First-principles data

- reaction N2* → 2 N* on Si-terminated MnP-type RhSi(011) (axes b < a < c): rev-vdW-DF2 (remark: this method missed its lab check; a much lower path may exist) activation barrier from the adsorbed reactant 3.02 eV, energy of the transition state relative to the gas-phase reactant 2.91 eV
- bond cleavage in MoO(NH₂)Cl₃* yielding MoO(NH₂)Cl₂* and Cl* on the Mo/N-terminated (001) facet of β-phase Mo₂N: rev-vdW-DF2 (remark: this method missed its lab check) activation barrier from the adsorbed reactant 0.17 eV
- reaction Mo(C6H6)2* → Mo(cyclo[CCHCHCHCHCH])(C6H6)* + H* on Mo(110) precovered with 4.6 H per nm², 1.75 nm² cell: rev-vdW-DF2 (remark: this method missed its lab check on clean surfaces' barriers) activation barrier from the adsorbed reactant 0.76 eV, energy of the transition state less that on the clean surface, both relative to the gas 0.16 eV
- reaction Ru(PhEt)(chd)* → Ru(cyclo[C(CHCH3)CHCHCHCHCH])(chd)* + H* on Ru(0001) precovered with 7.5 NH per nm², 1.59 nm² cell, PhEt: ethylbenzene, chd: 1,3-cyclohexadiene: r²SCAN+rVV10//rev-vdW-DF2 (remark: the same calculation in rev-vdW-DF2 missed its lab check on clean surfaces' barriers) activation barrier from the adsorbed reactant 0.25 eV
- the reaction CH* → C* + H* on Ir(211): RPBE//rev-vdW-DF2 activation barrier from the adsorbed reactant 0.99 eV
- CH₃N(CH)NH₂* → CH₃NCH* + NH₂* on Ni(111): RPBE//rev-vdW-DF2 activation barrier from the adsorbed reactant 0.52 eV
- bond cleavage in Ta(NH)Br* yielding Ta(NH)* + Br* on ε-TaN(101̄1) terminated by N atoms: optB88-vdW//rev-vdW-DF2 (remark: the same calculation in rev-vdW-DF2 missed its lab check) activation barrier from the adsorbed reactant 0.45 eV
- elementary step CNH* + * → CN* + H* on CoSi₂(111) with Si termination: RPBE//rev-vdW-DF2 activation barrier from the adsorbed reactant 1.31 eV
- dissociation step HCp(ad) → Cp(ad) + H(ad) on the Al/Ir termination of IrAl(110): rev-vdW-DF2 (remark: this method missed its lab check) activation barrier from the adsorbed reactant 1.03 eV, energy of the transition state relative to the gas-phase reactant -1.06 eV
- reaction C2* → 2 C* on Si-terminated C49-TiSi2(021) (axes a < c < b): r²SCAN+rVV10//rev-vdW-DF2 (remark: the same calculation in rev-vdW-DF2 missed its lab check) activation barrier from the adsorbed reactant 0.98 eV
- splitting of surface-bound SiH₃SiH₂ into surface-bound SiH₃ and SiH₂ on the Si-terminated (210) face of TiSi (b shortest, a longest): r²SCAN+rVV10//rev-vdW-DF2 (remark: the same calculation in rev-vdW-DF2 missed its lab check) activation barrier from the adsorbed reactant 1.00 eV
- AlH₂Cl(ads) → AlH₂(ads) + Cl(ads) on the W(110) surface: r²SCAN+rVV10//rev-vdW-DF2 (remark: the same calculation in rev-vdW-DF2 missed its lab check; the barrier may be far too high, as the path may not begin at the reactant's lowest pose) activation barrier from the adsorbed reactant 0.78 eV, energy of the transition state relative to the gas-phase reactant -3.08 eV